First-principles data

LaAl$_{2}$Ge$_{2}$ (0001) surface in P$\bar{3}$m1, #164 / DFT-r2SCAN / E$_{vac}$ − E$_{F}$: 4.26 eV
tin(IV) oxide in Pbcn, #60 / G0W0@r2SCAN (with r2SCAN's spin-orbit coupling added) / smallest direct bandgap in single-shot GW (G₀W₀) with spin–orbit effects: 3.59 eV / calculated minimum direct gap minus fundamental gap from G0W0 with spin-orbit coupling: 0.00 eV
Os$_{5}$Ga$_{2}$Si$_{6}$ in I4$_{1}$22, #98 / r2SCAN+rVV10 / density ρ: 11.53 g/cm3 / atomization energy per atom: 6.40 eV/atom
ZnAlPSe in R3m, #160, start: r²SCAN / GW (G0W0@r2SCAN) / calculated VBM–CBM gap: 3.12 eV
Li$_{5}$CuO$_{4}$ in C2/m, #12 / DFT-r2SCAN / compression modulus: 88 GPa
SrCaTeSe in P4/nmm, #129 / DFT-HSE06 / calculated direct gap E$_{g}$^dir: 2.43 eV / calculated energy gap including spin-orbit interaction: 2.15 eV
Pt$_{3}$GaGe$_{5}$ in P3m1, #156 / DFT-r2SCAN / density ρ: 10.48 g/cm3 / E$_{hull}$ (compound itself excluded from the hull): 33 meV atom⁻¹ / atomization energy per atom: 4.72 eV/atom / density of states at the Fermi level: 0.28 per eV per atom
Ni$_{9}$Pd$_{2}$B$_{10}$ in C2/m, #12 / DFT-PBEsol / density ρ: 8.00 g/cm3 / E$_{hull}$ (compound itself excluded from the hull): 22 meV atom⁻¹ / density of states at the Fermi level: 0.27 per eV per atom
BiMg$_{2}$GaO$_{6}$ in R3, #146, ion: Cu, by: interstitial, directions: 1 / a learned potential (on structures that it relaxed and DFT didn't) / MLIP migration barrier of interstitial Cu along the lowest-energy path: 1.20 eV
Hf$_{7}$Al$_{3}$B$_{20}$ in P6/mmm, #191 / DFT-PBEsol / compression modulus: 231 GPa
Zn$_{2}$Be$_{2}$SeS$_{3}$ in P2$_{1}$, #4, substitutional Li on the Be site (Li$_{Be}$) / the study of a defect (r2SCAN+rVV10, against HSE06's band edges, with one trapped carrier's self-interaction removed) / defect formation enthalpy at mid-gap E$_{F}$ under the growth conditions most favourable to the defect: -0.48 eV
MgHf16Ni31Al16 in I-43m / DFT-r2SCAN / density ρ: 9.58 g/cm3 / E$_{hull}$ (compound itself excluded from the hull): 36 meV atom⁻¹ / atomization energy per atom: 5.38 eV/atom / density of states at the Fermi level: 0.68 per eV per atom